formula & symmetry & case & method & remark & result \\
\hline
L12 TaRh3 & - & -1.2% uniaxial strain along [110] & HSE06 & - & lowest ω_opt(Γ) (< 0 if imaginary) 126.2 cm-1 \\
Pt3TeS2Se3 & Cm & - & r2SCAN+D3(BJ) & - & lowest ω_opt(Γ) (< 0 if imaginary) 68.04 cm-1 \\
CaPd7 & Fm-3m & - & GFN1-xTB (tight binding) & - & lowest ω_opt(Γ) (< 0 if imaginary) 99.44 cm-1 \\
Ga3AlAsSb3 & No. 156 & -3% uniaxial strain along [11-20], other dimensions held & PET-OMAD-S (machine-learned potential) & - & lowest ω_opt(Γ) (< 0 if imaginary) 35.30 cm-1 \\
La2RhNiB2N2 & P-4m2 & - & PBEsol & - & lowest ω_opt(Γ) (< 0 if imaginary) 113.9 cm-1; phonon contribution to the basal-plane electrical resistivity at 300 K 21.13 uOhm cm; c-axis resistivity due to electron-phonon scattering at 300 K 15.62 uOhm cm; EPC constant λ 0.336; electron mean free path at 300 K 9.373 nm \\
Sc2AlN3 & C2/m & - & PET-MAD-S 1.6 (machine-learned potential) & - & lowest ω_opt(Γ) (< 0 if imaginary) 109.0 cm-1 \\
HgCd3S3Se & No. 160 & - & BEEF-vdW & - & lowest ω_opt(Γ) (< 0 if imaginary) 19.93 cm-1 \\
Cu3Au-type Pt3Sn & - & +0.5% biaxial strain in the (111) plane & HSE06 & - & lowest ω_opt(Γ) (< 0 if imaginary) 91.41 cm-1 \\
LaYO2 & No. 166 & at 4.5 GPa & PBEsol & - & lowest ω_opt(Γ) (< 0 if imaginary) 91.28 cm-1 \\
LiO8 & No. 8 & +4.5% shear strain between [010] and [100] & r2SCAN & doubtful: the cells may differ in a second way, such as a distortion that only some of them made, so their differences needn't come from the stated change & lowest ω_opt(Γ) (< 0 if imaginary) 50.06 cm-1 \\
Cd2OTe & No. 122 & +1.5% biaxial strain in the (001) plane & PET-OMat-S (machine-learned potential) & - & lowest ω_opt(Γ) (< 0 if imaginary) 39.08 cm-1 \\
Cu2Au2Ag & No. 15 & +1.5% biaxial strain in the (001) plane, other dimensions held & PET-OMat-S (machine-learned potential) & - & lowest ω_opt(Γ) (< 0 if imaginary) 32.68 cm-1 \\
PtAg4Sn & C2/m & - & r2SCAN & - & lowest ω_opt(Γ) (< 0 if imaginary) 55.91 cm-1 \\
SnTi3S8 & No. 12 & - & r2SCAN+D3(BJ) & - & lowest ω_opt(Γ) (< 0 if imaginary) -98.66 cm-1 \\
Hg2Zn2S3Se & No. 160 & - & r2SCAN & - & lowest ω_opt(Γ) (< 0 if imaginary) 19.24 cm-1; direction-averaged lattice contribution to the thermal conductivity at 300 K 1.037 W m⁻¹ K⁻¹; basal-plane (⊥ c) lattice thermal conductivity at T = 300 K 1.352 W m⁻¹ K⁻¹; orientation-averaged phonon thermal conductivity at 300 K for isotopically pure material 1.055 W m⁻¹ K⁻¹ \\
CaCu2SiS4 & No. 121 & - & HSE06 & - & lowest ω_opt(Γ) (< 0 if imaginary) 70.07 cm-1 \\
YGe3 & No. 63 & +2.4% biaxial strain in the (010) plane & PBEsol & - & lowest ω_opt(Γ) (< 0 if imaginary) 46.92 cm-1 \\
K3In2Br5 & No. 139 & - & CAM-B3LYP & - & lowest ω_opt(Γ) (< 0 if imaginary) 18.19 cm-1 \\
infinite-layer SrCuO2 & No. 123 & +1.6% biaxial strain in the (001) plane, other dimensions held & HSE06 & - & lowest ω_opt(Γ) (< 0 if imaginary) 140.3 cm-1 \\
YPSe4 & No. 2 & - & HSE06+D3 & - & lowest ω_opt(Γ) (< 0 if imaginary) 55.63 cm-1 \\
Li6NI3 & No. 164 & - & MACE-MPA-0 (machine-learned potential) & - & lowest ω_opt(Γ) (< 0 if imaginary) 42.34 cm-1 \\
Ga3B2P5 & Imm2 & - & r2SCAN & - & lowest ω_opt(Γ) (< 0 if imaginary) 100.6 cm-1; direction-averaged lattice contribution to the thermal conductivity at 300 K 45.39 W m⁻¹ K⁻¹; orientation-averaged phonon thermal conductivity at 300 K for isotopically pure material 47.73 W m⁻¹ K⁻¹ \\
NiAs-type AuSn & - & -1% uniaxial strain along [0001] & HSE12 & - & lowest ω_opt(Γ) (< 0 if imaginary) 51.82 cm-1 \\
InAl2PAs2 & No. 119 & at 2 GPa & r2SCAN & - & lowest ω_opt(Γ) (< 0 if imaginary) 67.67 cm-1; direction-averaged lattice contribution to the thermal conductivity at 300 K 22.37 W m⁻¹ K⁻¹; basal-plane (⊥ c) lattice thermal conductivity at T = 300 K 26.12 W m⁻¹ K⁻¹; orientation-averaged phonon thermal conductivity at 300 K for isotopically pure material 22.41 W m⁻¹ K⁻¹ \\